## VCr3B3C (space group Amm2)
PBEsol results
lattice constant a: 5.765 Å
b lattice parameter: 2.934 Å
lattice parameter c: 7.732 Å
density ρ: 6.383 g/cc
mean distance to the closest neighbouring atom: 1.935 Å
shortest V–neighbor distance in the first coordination shell: 2.163 Å

## tin disulfide (space group I4/m), uniaxially strained by -1.5% along [001]
LDA results
conduction-band effective mass: 0.17 m_e

## NbTi3Si3Ge (space group Pm)
PBEsol results
lattice constant a: 4.408 Å
b lattice parameter: 3.580 Å
lattice parameter c: 7.533 Å
density ρ: 5.498 g/cc
mean distance to the closest neighbouring atom: 2.577 Å
β angle of the conventional unit cell: 91.80 deg

## Ga2ScAlO6 (space group R3), R3 ordered phase, 12% dissimilar pairs
PBEsol results
formation enthalpy: -2.62 eV/atom

## KLaTi2O6 (space group P4/mmm)
PBE results
remark: doubtful
hole conductivity effective mass (directional harmonic mean): 1.485 m_e

## ScGeBi3Se7 (space group P3m1)
r2SCAN+rVV10 results
density ρ: 6.665 g/cc
mean distance to the closest neighbouring atom: 2.800 Å
lattice constant a: 4.052 Å
lattice parameter c: 22.73 Å
avg. 1NN shell distance (Se site): 2.892 Å

## Hf3Zr2C2N3 (space group R3m), -0.8% (0001) biaxial strain
PBE results
lattice constant a: 3.234 Å
lattice parameter c: 40.09 Å
density ρ: 10.76 g/cc
mean distance to the closest neighbouring atom: 2.274 Å
shortest N–neighbor distance in the first coordination shell: 2.242 Å
longest N bond length in the first coordination shell: 2.364 Å

## CuGaSeTe (space group P3m1)
PBE+D3(BJ) results
formation enthalpy: -0.05 eV/atom